Simulation summary

Formula & System & Functional & Remark & QCC C_Q for Zn-67 [MHz] & Asymmetry parameter of the nuclear quadrupole interaction \\
\hline
a-InGaZnO (In:Ga:Zn = 5:1:6) & Zn atom (neighbours O at 1.92, 1.94, 1.96 and 2.10 Å; nearest metal Zn at 3.05 Å; 1.87 Å from the defect) at an O vacancy (charge +2; the missing O was bonded to 1 In, 1 Ga and 2 Zn; nearest metals Zn at 1.9 Å, Zn at 2.2 Å, Ga at 2.4 Å, In at 2.6 Å and Zn at 3.1 Å) & HSE06 on r²SCAN geometries & such values missed their lab check; a learned potential made the glass; the sign means little, as η is near 1 & -17.4 & 0.96 \\